Calculated properties

r2SCAN meta-GGA gives ferroelectric orthorhombic ZrO$_2$ (remark: doubtful: it includes the strain energy of another functional's geometry) a total energy relative to the CaF₂-type structure of -38.19 meV/atom.
DFT (PBEsol) predicts that anatase HfO$_2$ (remark: doubtful: it includes the strain energy of another functional's geometry) has a total energy relative to the CaF₂-type structure of -24.44 meV/atom.